Computed values

PET-OMat-S (machine-learned potential) run on (11-20)-oriented Cu2NiCo surface (R3m), 7.4 Å thick film finished: E_surf = 2.06 J m-2
PBEsol run on MgAg2SiS4 (I-42m), (100) surface, 11.0 Å film finished: E_surf = 0.71 J m-2
PBEsol run on (11-20)-oriented In5N2As2Sb surface (R3m), 8.0 Å thick film finished: E_surf = 0.25 J m-2
HSE06 run on (010)-oriented CuNiZr2 surface (P2_1/m), 8.3 Å thick film (remark: doubtful: it includes the strain energy of another functional's geometry) finished: E_surf = 1.93 J m-2
PBEsol run on (101)-oriented CoNb2 surface (I4/mcm), 9.6 Å thick film finished: E_surf = 2.85 J m-2
WC run on ScPtCu (I4mm), (100) surface, 8.4 Å film finished: E_surf = 2.10 J m-2
WC run on LaY4Al2 (R-3m), (10-11) surface, 13.5 Å film (remark: doubtful: it includes the strain energy of another functional's geometry) finished: E_surf = 1.09 J m-2
PBEsol run on TiNb4Mo5 (P4/mmm), (110) surface, 6.8 Å film finished: E_surf = 2.81 J m-2